TiW8 [I4/mmm, No. 139], (100)-oriented surface, 9.5 Å film by PET-OMAD-S (machine-learned potential) → surface energy γ 4.29 J m-2
Ba2H3I [P-3m1, No. 164], (11-20)-oriented surface, 4.4 Å film by PET-OMAD-S (machine-learned potential) → surface energy γ 0.34 J m-2
Na2PtS2 [Immm, No. 71], (100)-oriented surface, 10.6 Å film by GAM → surface energy γ 0.94 J m-2
Au2AgZn [P4/mmm, No. 123], (110)-oriented surface, 4.2 Å film by HSE06 (remark: doubtful: it includes the strain energy of another functional's geometry) → surface energy γ 0.84 J m-2
Zr3RhNi2Ga3 [P-62m, No. 189], (10-10)-oriented surface, 17.9 Å film by vdW-DF2 (remark: doubtful: it includes the strain energy of another functional's geometry) → surface energy γ 1.58 J m-2
Mg2IrZn2 [C2/c, No. 15], (001)-oriented surface, 9.9 Å film by HSE06 (remark: doubtful: it includes the strain energy of another functional's geometry) → surface energy γ 1.21 J m-2
TaW [P-1, No. 2], (100)-oriented surface, 10.5 Å film by PET-OMat-S (machine-learned potential) → surface energy γ 3.02 J m-2
Rh2CuAl [Fm-3m, No. 225], (110)-oriented surface, 4.2 Å film by HSE06 (remark: doubtful: it includes the strain energy of another functional's geometry) → surface energy γ 2.07 J m-2
Au3O4 [P2_1/c, No. 14], (001)-oriented surface, 8.1 Å film by HSE06 (remark: doubtful: it includes the strain energy of another functional's geometry) → surface energy γ 1.25 J m-2
RuRhTe4 [P2_1/c, No. 14], (001)-oriented surface, 12.8 Å film by HISS (remark: doubtful: it includes the strain energy of another functional's geometry) → surface energy γ 0.59 J m-2
LaAu2ZnAl2 [P-3m1, No. 164], (11-20)-oriented surface, 6.6 Å film by SevenNet-l3i5 (machine-learned potential) → surface energy γ 0.82 J m-2
Ir2Cu3 [R-3m, No. 166], (10-11)-oriented surface, 4.6 Å film by LDA (remark: doubtful: it includes the strain energy of another functional's geometry) → surface energy γ 2.98 J m-2
IrCu [P4/nmm, No. 129], (100)-oriented surface, 10.8 Å film by PBEsol → surface energy γ 2.72 J m-2
ZnSeF [C2, No. 5], (100)-oriented surface, 13.6 Å film by PBEsol → surface energy γ 0.37 J m-2
chalcopyrite AgInSe2, (110)-oriented surface, 10.7 Å film by PBEsol → surface energy γ 0.33 J m-2
Mg5Rh4Pt [P4/mmm, No. 123], (110)-oriented surface, 6.6 Å film by PBEsol → surface energy γ 1.75 J m-2